Computed values

ZnO (zinc oxide), phosphorus incorporated on the oxygen sublattice, total spin moment of 0 μB in the +1 charge state and 1 μB in the 0 charge state by DD-r2SCAN (remark: one charge is never the lowest (negative U); a lower electronic state was found; one vibration describes it poorly; such values missed their lab check) -> Huang–Rhys factor S for relaxation in charge state +1 from the geometry of charge state 0 27, ħω_eff, charge state q = +1, along the +1/0 configuration coordinate 42 meV, ħω_eff, charge state q = 0, along the +1/0 configuration coordinate 34 meV
Mg at the Σ9 (114)[1-10] symmetric tilt grain boundary in bcc W, 1.17 solute atoms per nm² by RPBE (remark: the same calculation in r2SCAN missed its lab check) -> impurity segregation energy at its preferred segregation site, relative to its preferred site in bulk tungsten (negative if bound) -1.29 eV
Ge dangling bond (backed by two Si and one Ge) with B in place of the Ge near the interface of SiO2 on relaxed Si0.25Ge0.75(001), z = 1.4 Å into Si0.25Ge0.75, with z = 0 at interface 1 by r2SCAN meta-GGA (remark: one site in one model; the same calculation in HSE06 missed its lab check) -> E_t − E_v (0/-1), Si0.25Ge0.75 0.41 eV
amorphous Al2O3 on amorphous SiO2, Si atom (bonded to 1 H at 1.48 Å and 3 O at 1.58 to 1.66 Å; bonded to the added H; 0.2 Å into the amorphous Al2O3 from the interface) at an O vacancy with added 2 H (charge 0; 0.8 Å into the amorphous Al2O3 from the interface) in a stack by HSE06 hybrid DFT (remark: one small model of the interface) -> q_Si (IAO, ground state) 1.56 e